Calculated properties

- pristine W(110), surface W atom (bonded to 10 W, and to Cl of the adsorbate; level with the adsorbate-free surface's top heavy atom; one of 2 alike) beside reacted ClF3 (split into Cl (on W) and 3 × F (on W)), coverage 0.88 per nm²: PBEsol ΔSCF on r2SCAN+rVV10 geometries (remark: its lab check passed, but had no case like this; other products may be lower) W 4f7/2 binding energy (referenced to the Fermi level, calibrated to one measured line) 31.22 eV, W 4f7/2 BE shift from the substrate signal -0.17 eV